cubic InAlSc (F-43m, #216) was studied in WC, where its average volume per atom equals 22 A^3/atom.